substitutional N on an O site with added H near the amorphous Al2O3/amorphous InGaZnO4 interface, distance from interface 1 into the amorphous InGaZnO4: 2.5 Å | TASK (remark: one site in one model; the passivant doesn't stay bonded at the defect; includes a wider rearrangement of the stack; an unsure charge correction; the same calculation in HSE06 missed its lab check) | +6/0 trap level above the valence band edge of amorphous InGaZnO4: 1.01 eV
substitutional N on an O site with added H near the amorphous SiO2/amorphous InGaZnO4 interface, distance from interface 1 into the amorphous InGaZnO4: 1.3 Å | HSE06 (remark: one site in one model; a metastable level; the passivant doesn't stay bonded at the defect; includes a wider rearrangement of the stack; an unsure charge correction; its depth differs with its charge; this method missed its lab check) | +3/+2 trap level above the valence band edge of amorphous InGaZnO4: 1.19 eV
substitutional gallium (Ga_Hf) near the interface in an amorphous HfO2-on-InGaZnO4 stack, both layers amorphous, distance to interface 2 = 5.9 Å, in a-HfO2, O coordination number 7 | HISS (remark: one site in one model; a metastable level in HSE06; the same calculation in HSE06 missed its lab check) | 0/-1 trap level above the valence band edge of amorphous InGaZnO4: 1.46 eV